rSCAN gives La2YScO6 [No. 187] (remark: doubtful: it includes the strain energy of another functional's geometry) a mixing enthalpy with respect to P-6m2 LaScO3 and P-6m2 LaYO3 of 16.96 meV per atom.